DFT results

According to PBEsol, $\mathrm{Ag_{Pt}}$ in PtPd$_2$NiSi$_2$ in P-4m2 (1 in 4) has a lattice constant a of 3.984 Å, a lattice constant c of 5.508 Å, a mean distance from the doped site to its 10 nearest neighbours of 2.672 Å and a change in volume per atom of 0.870 %. According to PBEsol, As substituting for Se (site 2 of 4) in MgCd4SSe4 in Imm2 (25% As) has a lattice constant a of 4.162 Å, a lattice constant b of 4.160 Å, a lattice constant c of 31.03 Å, a mean distance from the doped site to its 4 nearest neighbours of 2.631 Å and a change in volume per atom of -0.639 %. According to PBEsol, Sb substituting for Ca in cotunnite-type CaH2 in Pnma (1 in 8) has a lattice constant a of 5.598 Å, a lattice constant b of 3.640 Å, a lattice constant c of 6.653 Å, a mean distance from the doped site to its 9 nearest neighbours of 2.477 Å and a change in volume per atom of -1.315 %. At the PBE level, Bi substituting for Ca in CsCaCl3 in Cmmm (under -1.5% of biaxial strain in the (110) plane (on the ordered crystal's own axes), 1 in 6) shows a lattice constant a of 7.614 Å, a lattice constant b of 8.065 Å, a lattice constant c of 5.383 Å, a mean distance from the doped site to its 6 nearest neighbours of 2.885 Å and a change in volume per atom of 3.120 %. At the PBEsol level, Co$_2$CuAg in P-6m2 shows a lattice constant a of 2.580 Å and a lattice constant c of 17.24 Å. According to PBE, $\mathrm{Pt_{Co}}$ (site 1 of 2) in NbCo$_3$ in P4/mmm (under -2% of biaxial strain in the (001) plane, 16.7% Pt) has a lattice constant a of 3.557 Å, a lattice constant c of 3.831 Å, a mean distance from the doped site to its 12 nearest neighbours of 2.581 Å and a change in volume per atom of 3.540 %. According to rVV10, W2Se3Te in Cm has a lattice constant a of 6.808 Å, a lattice constant b of 27.21 Å and a lattice constant c of 3.410 Å. At the PBE+D3(BJ) level, TiPb2S6 in P-3m1 shows a lattice constant a of 3.683 Å and a lattice constant c of 16.92 Å. At the PBE level, $\mathrm{As_{P}}$ (site 1 of 5) in ordered In$_{0.8}$Al$_{0.2}$P in Cm (1 in 15) shows a lattice constant a of 7.191 Å, a lattice constant b of 4.152 Å, a lattice constant c of 17.13 Å, a mean distance from the doped site to its 4 nearest neighbours of 2.626 Å and a change in volume per atom of 0.740 %. According to LDA, YTaC$_2$ in R-3m has a lattice constant a of 3.248 Å and a lattice constant c of 16.53 Å. At the PBEsol level, $\mathrm{Si_{P}}$ in PdP$_2$ in C2/c (4.17% Si) shows a lattice constant a of 6.771 Å, a lattice constant b of 5.872 Å, a lattice constant c of 5.876 Å, a mean distance from the doped site to its 4 nearest neighbours of 2.314 Å and a change in volume per atom of -0.186 %. According to PBEsol, BaMoO$_3$ in Cmmm (under +2% of biaxial strain in the (110) plane (on the ordered crystal's own axes)) has a lattice constant a of 5.574 Å, a lattice constant b of 5.786 Å and a lattice constant c of 4.091 Å. At the r²SCAN+D3(BJ) level, CdIn$_2$SnO$_6$ in P-3m1 shows a lattice constant a of 3.560 Å and a lattice constant c of 12.15 Å. At the PBEsol level, $\mathrm{Nb_{Hf}}$ in Ba$_3$ZrHf$_2$O$_9$ in P4/mmm (1 in 4) shows a lattice constant a of 4.151 Å, a lattice constant c of 12.46 Å, a mean distance from the doped site to its 6 nearest neighbours of 2.035 Å and a change in volume per atom of -0.998 %. According to PBE, $\mathrm{Si_{N}}$ (site 1 of 2) in Sc$_2$GaN$_3$ in Immm (16.7% Si) has a lattice constant a of 3.120 Å, a lattice constant b of 5.107 Å, a lattice constant c of 10.04 Å, a mean distance from the doped site to its 6 nearest neighbours of 2.730 Å and a change in volume per atom of 20.27 %. According to r2SCAN, ordered GaAs$_{0.2}$Sb$_{0.8}$ in Cm has a lattice constant a of 14.16 Å, a lattice constant b of 4.280 Å, a lattice constant c of 10.46 Å, a density of 5.488 g/cm³, a mean distance to the nearest neighbour of 2.579 Å and a β of the conventional cell of 119.6 °. At the PBEsol level, CrMnSb2 in Pnnm shows a lattice constant a of 5.543 Å, a lattice constant b of 6.883 Å and a lattice constant c of 3.975 Å. According to PBE, CuAlH$_4$ in Cmmm has a lattice constant a of 5.979 Å, a lattice constant b of 6.278 Å, a lattice constant c of 2.667 Å, a density of 3.137 g/cm³, a mean distance to the nearest neighbour of 1.790 Å and a shortest distance between two atoms of 1.785 Å. According to r2SCAN, $\mathrm{N_{C}}$ in HfWC in P3m1 (1 in 9) has a lattice constant a of 3.113 Å, a lattice constant c of 4.979 Å, a mean distance from the doped site to its 6 nearest neighbours of 2.199 Å and a change in volume per atom of -0.359 %. At the PBEsol level, ordered Ge$_{1.5}$Si$_{1.5}$N$_4$ in Pm shows a lattice constant a of 7.815 Å, a lattice constant b of 2.995 Å, a lattice constant c of 7.845 Å, a density of 4.313 g/cm³, a mean distance to the nearest neighbour of 1.762 Å and a β of the conventional cell of 119.7 °. At the PBEsol level, Mo substituting for Ta in TaSi2 in P3112 (1 in 9) shows a lattice constant a of 4.746 Å, a lattice constant c of 6.548 Å, a mean distance from the doped site to its 10 nearest neighbours of 2.663 Å and a change in volume per atom of -0.805 %. According to PBE, a sheet of AlN has a lattice constant a of 3.127 Å and a height between the outermost atoms of 0.000 Å. At the PBE+D3(BJ) level, HfSSe in P3m1 shows a lattice constant a of 3.662 Å and a lattice constant c of 17.74 Å. At the PBEsol level, $\mathrm{N_{C}}$ (site 5 of 5) in C$_5$Si in P3m1 (under +0.75% of biaxial strain in the (0001) plane ({111} on the underlying cubic axes), 1 in 45) shows a lattice constant a of 2.735 Å, a lattice constant c of 6.737 Å, a mean distance from the doped site to its 3 nearest neighbours of 1.782 Å and a change in volume per atom of -0.098 %.